{"formula": "initially bare hexagonal La2O3(0001), after replacing 5.8 O per nm² by 2 F each", "case": "1.20 nm² cell", "xc": "r2SCAN+rVV10", "remark": "a rebuilt layer, which a real surface needn't reach; the slab may be too thin", "highest occupied level of the slab's upper half (relative to vacuum) [eV]": -5.92, "lowest unoccupied level of the slab's upper half (relative to vacuum) [eV]": -1.65}
{"formula": "tetragonal SrTiO3(001) with TiO2 termination, initially bare, after exchange of 2.5 O/nm², each for 2 F", "case": "1.21 nm² slab cell", "xc": "r2SCAN+rVV10", "highest occupied level of the slab's upper half (relative to vacuum) [eV]": -7.39, "lowest unoccupied level of the slab's upper half (relative to vacuum) [eV]": -4.97}
{"formula": "diamond(111), with one H on each top C atom, after replacing 9.1 H per nm² by F", "case": "0.88 nm² slab cell", "xc": "r2SCAN+rVV10", "remark": "this method missed its lab check on level shifts", "highest occupied level of the slab's upper half (relative to vacuum) [eV]": -6.34}
{"formula": "initially bare GaAs(110), after adsorbing 3.0 Cl per nm²", "case": "1.35 nm² cell", "xc": "HSE06//r2SCAN+rVV10", "remark": "a rebuilt layer, which a real surface needn't reach; r2SCAN+rVV10 missed its lab check on level shifts", "highest occupied level of the slab's upper half (relative to vacuum) [eV]": -6.24, "lowest unoccupied level of the slab's upper half (relative to vacuum) [eV]": -4.45}
{"formula": "restructured bare (0001)-oriented beta-Si3N4 surface after exchanging 4.0 × 10¹⁴ N atoms/cm² for 3 Br apiece", "case": "1.50 nm² slab cell", "xc": "r2SCAN+rVV10", "remark": "a rebuilt layer, which a real surface needn't reach", "highest occupied level of the slab's upper half (relative to vacuum) [eV]": -5.79, "lowest unoccupied level of the slab's upper half (relative to vacuum) [eV]": -3.32}